Calculated properties

compound & symmetry & system & method & remark & result \\
\hline
wurtzite AlN & - & (C_{N} + Li_{Al}) complex, charge -1, atom: Al with 3 N at 1.87 to 1.93 Å and 1 C at 1.93 Å, 1.9 Å from the defect & r2SCAN ΔSCF & such values missed their lab check, which had only other elements & change in aluminum 2p binding energy from its perfect-crystal value -0.85 eV; Al 2p initial-state CLS vs. defect-free bulk -0.70 eV; final-state term of the Al 2p CLS (referenced to the defect-free bulk) -0.15 eV \\
non-crystalline Al2O3 layer over a non-crystalline SiO2 underlayer & - & Al atom (bonded to 4 O at 1.75 to 1.84 Å; 3.0 Å from the defect's centre; 5.4 Å into the amorphous Al2O3 from the interface) at an O vacancy (charge +2; 5.2 Å into the amorphous Al2O3 from the interface) in a stack & PBEsol ΔSCF on HSE06 geometries & atoms' shifts narrowly missed their lab check; one small model of the interface; includes a wider rearrangement of the stack; the frozen core made Al's shifts 12% off in test molecules & Al 2p binding energy shift relative to the average inside the defect-free amorphous Al2O3 0.85 eV; initial-state Al 2p CLS vs. the mean line of the defect-free a-Al2O3 interior 0.85 eV; total minus initial-state Al 2p BE shift, both measured from the mean line inside the amorphous Al2O3 with the defect absent 0.00 eV \\
SiO2 on the polar faces of Al0.25Ga0.75N & - & Al atom (bonded to 1 H at 1.73 Å and 4 N at 1.93 to 1.97 Å; bonded to the added H; 4.0 Å into the Al0.25Ga0.75N from the interface at the N face (000-1) of Al0.25Ga0.75N) at interstitial H (charge -1; 4.5 Å into the Al0.25Ga0.75N from the interface at the N face (000-1) of Al0.25Ga0.75N) in a stack & HSE06 ΔSCF & atoms' shifts narrowly missed their lab check; one small model of the interface; the frozen core made Al's shifts 12% off in test molecules & shift in the aluminum 2p core-electron binding energy from its mean inside the pristine Al0.25Ga0.75N -0.69 eV \\
Al2O3 on (0001)-oriented GaN & - & Al atom (bonded to 5 O at 1.81 to 1.92 Å; 2.3 Å from the defect's centre; 4.4 Å into the amorphous Al2O3 from the interface at the Ga face (0001) of GaN) at interstitial H (charge +1; 5.3 Å into the amorphous Al2O3 from the interface at the N face (000-1) of GaN) in a stack & PBEsol ΔSCF on HSE06 geometries & atoms' shifts narrowly missed their lab check; one small model of the interface; the glass has partly ordered; includes a wider rearrangement of the stack; the frozen core made Al's shifts 12% off in test molecules & defect-induced shift in the Al 2p binding energy of the same atom 0.13 eV; Al 2p chemical shift due to initial-state effects, relative to the same atom in the defect-free system 0.11 eV; Al 2p ΔBE, final-state part (with defect minus without, same atom) 0.02 eV \\
cubic AlAs & - & (O_{As} + H_{i}) complex, charge +2, atom: Al with 1 O at 1.93 Å and 3 As at 2.42 to 2.52 Å, 1.9 Å from the defect & PBEsol ΔSCF on r2SCAN geometries & such values missed their lab check, which had only other elements; one k-point can split like atoms by about 0.3 eV & change in aluminum 2p binding energy from its perfect-crystal value 1.26 eV \\
epitaxial Al0.25Ga0.75N constrained to the in-plane lattice of its GaN(0001) substrate & - & Al atom (bonded to 4 N at 1.84 to 2.21 Å; 2.7 Å from the defect's centre; 0.8 Å into the Al0.25Ga0.75N from the interface at the Ga face (0001) of GaN) at an N vacancy (charge +3; 3.5 Å into the Al0.25Ga0.75N from the interface at the Ga face (0001) of GaN) in a stack & HSE06 ΔSCF & atoms' shifts narrowly missed their lab check; one small model of the interface; the alloy is an ordered stand-in; the frozen core made Al's shifts 12% off in test molecules & shift in the aluminum 2p core-electron binding energy from its mean inside the pristine Al0.25Ga0.75N 1.62 eV \\
non-crystalline Al2O3 layer over a non-crystalline In3GaZn2O8 underlayer & - & Al atom (bonded to 5 O at 1.80 to 2.01 Å; 3.2 Å from the defect's centre; 1.8 Å into the amorphous Al2O3 from the interface) at an O vacancy (charge +2; 2.1 Å into the amorphous Al2O3 from the interface) in a stack & HSE06 ΔSCF & atoms' shifts narrowly missed their lab check; one small model of the interface; includes a wider rearrangement of the stack; atoms move off their sites; the frozen core made Al's shifts 12% off in test molecules & defect-induced shift in the Al 2p binding energy of the same atom 1.09 eV \\
Al2SiO5 on (0001)-oriented GaN & - & Al atom (bonded to 4 O at 1.73 to 1.84 Å and 1 F at 2.10 Å; bonded to the added F; 2.8 Å into the amorphous Al2SiO5 from the interface at the Ga face (0001) of GaN) at a Ga dangling bond (backed by three N) with added F (charge 0; 0.2 Å into the GaN from the interface at the Ga face (0001) of GaN) in a stack & r2SCAN ΔSCF on HSE06 geometries & atoms' shifts narrowly missed their lab check; one small model of the interface; the frozen core made Al's shifts 12% off in test molecules & Al 2p binding energy shift relative to the average inside the defect-free amorphous Al2SiO5 -1.09 eV \\
pseudomorphic Al0.25Ga0.75As on GaAs(001) & - & Al atom (bonded to 4 As at 2.44 to 2.47 Å; 3.2 Å from the defect's centre; 3.5 Å into the Al0.25Ga0.75As from the interface) at interstitial H (charge +1; 5.6 Å into the Al0.25Ga0.75As from the interface) in a stack & HSE06 ΔSCF & atoms' shifts narrowly missed their lab check; one small model of the interface; the alloy is an ordered stand-in; the frozen core made Al's shifts 12% off in test molecules & shift in the aluminum 2p core-electron binding energy from its mean inside the pristine Al0.25Ga0.75As 0.32 eV \\
cubic Sc2O3 & Ia-3 & Al on Sc's site next to F on O's site, charge -1, on the Sc site with 6 O at 2.12 Å, atom: Al with 5 O at 1.87 to 1.97 Å and 1 F at 1.94 Å, part of the defect & r2SCAN ΔSCF & such values missed their lab check, which had only other elements & Al 2p binding energy minus that of aluminum substituting for scandium in charge state 0 -0.08 eV; Al 2p BE shift due to initial-state effects, relative to the Al-on-Sc defect at q = 0 -0.07 eV; core-hole screening contribution to the Al 2p binding-energy shift with respect to substitutional Al_Sc with charge 0 -0.01 eV \\
rhombohedral AlLaO3 & R-3c & Hf_{Al} defect, charge +1, atom: Al with 6 O at 1.90 to 1.91 Å, 5.4 Å from the defect & PBEsol ΔSCF on r2SCAN geometries & such values missed their lab check, which had only other elements & change in aluminum 2p binding energy from its perfect-crystal value 0.09 eV \\
Ti3AlC(001)/amorphous HfO2/Ti3AlC(001) & - & Al atom (bonded to 1 O at 1.82 Å and 8 Ti at 2.70 to 3.16 Å; bonded to the added O; in the electrode's outer plane) at interstitial O (1.8 Å into the amorphous HfO2 from the electrode's outer plane) in a stack & PBEsol ΔSCF on r2SCAN geometries & atoms' shifts narrowly missed their lab check; one small model of the interface; the stack's own moments are left out; the frozen core made Al's shifts 12% off in test molecules & defect-induced shift in the Al 2p binding energy of the same atom 0.65 eV; Al 2p chemical shift due to initial-state effects, relative to the same atom in the defect-free system 0.42 eV; Al 2p ΔBE, final-state part (with defect minus without, same atom) 0.23 eV \\
a-Al2O3/(-201) β-Ga2O3 heterostructure & - & Al atom (bonded to 1 H at 1.69 Å and 3 O at 1.77 to 1.78 Å; bonded to the added H; 0.5 Å into the amorphous Al2O3 from the interface) at an O vacancy with added 2 H (charge +2; 0.6 Å into the amorphous Al2O3 from the interface) in a stack & r2SCAN ΔSCF on HSE06 geometries & atoms' shifts narrowly missed their lab check; one small model of the interface; the glass has partly ordered; atoms move off their sites; the frozen core made Al's shifts 12% off in test molecules & Al 2p binding energy shift relative to the average inside the defect-free amorphous Al2O3 0.70 eV \\
amorphous Al2O3 between Mo(110) electrodes & - & Al atom (bonded to 2 O at 1.88 Å and 4 Mo at 2.66 to 3.09 Å; 2.2 Å into the amorphous Al2O3 from the electrode's outer plane) in a stack & LAK ΔSCF on r2SCAN geometries & atoms' shifts narrowly missed their lab check; one small model of the interface; the stack has a lower, rebuilt form; the shift's zero is unsure by a few tenths of an eV; the frozen core made Al's shifts 12% off in test molecules & Al 2p core-level shift with respect to the mean binding energy in a-Al2O3 3–5.5 Å from the metal -1.55 eV \\
Al2O3 on (001)-oriented Ge & - & Al atom (bonded to 5 O at 1.77 to 2.07 Å; 3.6 Å from the defect's centre; 4.4 Å into the amorphous Al2O3 from the interface) at an O vacancy (charge 0; 3.5 Å into the amorphous Al2O3 from the interface) in a stack & r2SCAN ΔSCF on HSE06 geometries & atoms' shifts narrowly missed their lab check; one small model of the interface; the frozen core made Al's shifts 12% off in test molecules & defect-induced shift in the Al 2p binding energy of the same atom 0.14 eV \\
alpha-Al2O3 & R-3c & (Y_{Al} + H_{i}) complex, charge +1, atom: Al with 6 O at 1.78 to 2.19 Å, 2.1 Å from the defect & HSE06 ΔSCF on r2SCAN geometries & such values missed their lab check, which had only other elements & change in aluminum 2p binding energy from its perfect-crystal value 0.60 eV \\
amorphous ZrO2 on amorphous Al2O3 & - & Al atom (bonded to 4 O at 1.71 to 1.72 Å; 2.2 Å from the defect's centre; 1.5 Å into the amorphous Al2O3 from the interface) at an O vacancy (charge +2; 2.0 Å into the amorphous Al2O3 from the interface) in a stack & PBEsol ΔSCF on HSE06 geometries & atoms' shifts narrowly missed their lab check; one small model of the interface; includes a wider rearrangement of the stack; the frozen core made Al's shifts 12% off in test molecules & defect-induced shift in the Al 2p binding energy of the same atom 0.21 eV; Al 2p chemical shift due to initial-state effects, relative to the same atom in the defect-free system 0.18 eV; Al 2p ΔBE, final-state part (with defect minus without, same atom) 0.03 eV \\
non-crystalline Al2O3 layer over a non-crystalline InGa3Zn2O8 underlayer & - & Al atom (bonded to 4 O at 1.71 to 1.86 Å; 1.9 Å from the defect's centre; 0.4 Å into the amorphous InGa3Zn2O8 from the interface) at N on O's site with added H (charge +6; 1.6 Å into the amorphous InGa3Zn2O8 from the interface) in a stack & PBEsol ΔSCF on HSE06 geometries & atoms' shifts narrowly missed their lab check; one small model of the interface; includes a wider rearrangement of the stack; an unsure alignment; a final state kept from drawing electrons into an empty level; the frozen core made Al's shifts 12% off in test molecules; includes this model's interface dipole & Al 2p binding energy shift relative to the average inside the defect-free amorphous Al2O3 1.20 eV; initial-state Al 2p CLS vs. the mean line of the defect-free a-Al2O3 interior 1.29 eV; total minus initial-state Al 2p BE shift, both measured from the mean line inside the amorphous Al2O3 with the defect absent -0.09 eV \\
amorphous Al2O3 on amorphous InGaZn4O7 & - & Al atom (bonded to 4 O at 1.70 to 1.80 Å; 2.7 Å from the defect's centre; 1.4 Å into the amorphous InGaZn4O7 from the interface) at an O vacancy with added N (charge +2; spin moment 1 μB; 0.6 Å into the amorphous InGaZn4O7 from the interface) in a stack & HSE06 ΔSCF & atoms' shifts narrowly missed their lab check; one small model of the interface; the mean of any spin-split line; includes a wider rearrangement of the stack; the frozen core made Al's shifts 12% off in test molecules; includes this model's interface dipole & Al 2p binding energy shift relative to the average inside the defect-free amorphous Al2O3 0.31 eV \\
Al2O3 on the As-terminated (001) face of In0.5Ga0.5As & - & Al atom (bonded to 1 F at 1.70 Å and 4 O at 1.82 to 2.03 Å; bonded to the added F; 2.3 Å into the amorphous Al2O3 from the interface) at an As dangling bond (backed by one As, one Ga and one In) with added F (charge -2; at the interface) in a stack & PBEsol ΔSCF on HSE06 geometries & atoms' shifts narrowly missed their lab check; one small model of the interface; the alloy is an ordered stand-in; the passivant doesn't stay bonded at the defect; the defect has rebonded away from its first site; the frozen core made Al's shifts 12% off in test molecules & defect-induced shift in the Al 2p binding energy of the same atom -1.05 eV; Al 2p chemical shift due to initial-state effects, relative to the same atom in the defect-free system -1.12 eV; Al 2p ΔBE, final-state part (with defect minus without, same atom) 0.07 eV \\
Al2O3 on Al0.25Ga0.75N(0001) & - & Al atom (bonded to 1 H at 1.69 Å and 4 O at 1.80 to 1.88 Å; bonded to the added H; 1.7 Å into the amorphous Al2O3 from the interface at the Ga face (0001) of Al0.25Ga0.75N) at interstitial H (charge -1; 0.3 Å into the amorphous Al2O3 from the interface at the Ga face (0001) of Al0.25Ga0.75N) in a stack & r2SCAN ΔSCF on HSE06 geometries & atoms' shifts narrowly missed their lab check; one small model of the interface; the glass has partly ordered; the frozen core made Al's shifts 12% off in test molecules; includes this model's interface dipole & shift in the aluminum 2p core-electron binding energy from its mean inside the pristine Al0.25Ga0.75N 0.06 eV \\